Calculated properties

the reaction of HF with Ge(OH)F₂–OGe(OH)₃ (model compound for GeO₂) that cleaves the Ge–O linkage in aqueous solution (with 3 extra explicit water molecules and 1 M etchant, via an associative route) was studied in ωB97M-V/C-PCM//B3LYP-D4 (remark: this method missed its lab check), where its overall free-energy barrier ΔG‡ (25 °C, largest climb from the reactants or any earlier minimum, even an off-pathway one) equals 50.8 kJ mol⁻¹ and its log10 of the Eyring rate constant per bond (s⁻¹) at 25 °C and 1 M etchant equals 3.9.

Within r²SCAN+rVV10 with HSE06 band edges, a fluorine dopant on a sulfur site in 3R-molybdenum(IV) sulfide (substitutional site 3a, coordination number 3 with Mo ligands, mean bond length at the site 2.40 Å) (remark: a charge may not be stable; this method missed its lab check) is found to have an acceptor level (0/-) above Ev of 1.35 eV and an acceptor level (0/-) below Ec of 0.08 eV.

Within r²SCAN+rVV10 on rescaled rev-vdW-DF2 geometries, the Ge_Rh substitutional defect 3.3 Å beneath the Si-terminated MnP-type RhSi(011) surface (b < a < c setting) (remark: the same calculation in rev-vdW-DF2 missed its lab check on pure metals; a whole plane shifted sideways, so it may depend on the slab's size; metastable, as a structure with a displaced host atom lies lower) is found to have an E_f(Ge_Rh) with respect to solid Ge and Rh of 2.96 eV.

polar orthorhombic (Pca21) Hf₀.₅Zr₀.₅O₂ with Y on 6.25% of the cation sites and compensating vacancies on 1.56% of the O sites ((001) film biaxially strained by +3%, one Hf₁₅Zr₁₅Y₂O₆₃ SQS, P reversal in 32 f.u., lowest path found, path unconstrained) was studied in HSE06 on r²SCAN+rVV10 geometries (remark: not checked against measurements; the path passes a structure below both polar states; its saddle is one of uniform reversal), where its energy barrier for polarization reversal equals 11.3 meV per formula unit.